DFT results

crystal & space group & system & theory & remark & result \\
\hline
SbTeSe$_4$ & C2/c, #15 & (001) in-plane biaxial strain of +0.75% & r²SCAN+D3(BJ) & - & density of states within about 0.4 eV of the Fermi energy 0.360 states/eV per atom; energy difference ΔE with respect to the unstrained lattice 0.861 meV per atom; average in-plane stress (σ$_{xx}$ + σ$_{yy}$)/2 (tensile > 0) 0.670 GPa \\
tetragonal KNbO$_3$ & - & (110) in-plane biaxial strain of -1% & WC & - & calculated band gap 1.58 eV \\
Co & P4$_1$32, #213 & (001) in-plane biaxial strain of -3.6% & PBEsol+DMFT & - & largest long-lived d-shell local moment in the paramagnetic state 0.740 μB; instantaneous d-shell moment (maximum over sites) 1.603 μB; quasiparticle mass renormalization 2.044 \\
Ca3TiN3 & Cmcm & - & r2SCAN & doubtful: it includes the strain energy of another functional's geometry & formation energy from the elements -1.25 eV per atom \\
TiAlB$_4$ & P6/mmm, #191 & (11$\bar{2}$0) in-plane biaxial strain of +1.5% & r2SCAN & - & ε$_{zz}$ (z normal to the (11$\bar{2}$0) plane) -0.247 % \\
LuAu$_4$ & C2/m, #12 & - & PBEsol & - & formation energy from the elements -0.60 eV per atom \\
Zr$_8$Au$_4$Zn$_3$Hg & Immm, #71 & - & PBEsol & - & volume 18.7 Å3/atom \\
Rb3KZn2Pb2 & Pm & -1.5% biaxial strain in the (001) plane & GLLB-SC & - & electron band mass 0.47 m0 \\
RuPdNi$_2$B$_2$ & Fmm2, #42 & - & r2SCAN & - & a-axis lattice constant 4.492 Å; cell length b 7.341 Å; c-axis lattice parameter 7.354 Å; crystallographic density D$_x$ 9.490 g/cm3; mean distance to the closest neighbouring atom 2.201 Å; shortest Pd–X distance (X in the first shell) 2.260 Å \\
Ni2GeS4 & Fd-3m & +3% biaxial strain in the (001) plane & HSE06 & doubtful: the cells may differ in a second way, such as a distortion that only some of them made, so their differences needn't come from the stated change & density of states within about 0.4 eV of the Fermi energy 0.390 states/eV per atom; energy difference ΔE with respect to the unstrained lattice -24.02 meV per atom; average in-plane stress (σ$_{xx}$ + σ$_{yy}$)/2 (tensile > 0) -2.484 GPa \\
NiIr5 & Cmmm & - & r2SCAN & - & a-axis lattice constant 3.815 Å; cell length b 11.45 Å; c-axis lattice parameter 3.790 Å; crystallographic density D$_x$ 20.47 g/cm3; mean distance to the closest neighbouring atom 2.664 Å; shortest Ir–X distance (X in the first shell) 2.653 Å \\
Cu4Zn2SnGeSe8 & C2 & - & r2SCAN & - & volume 22.5 Å3/atom \\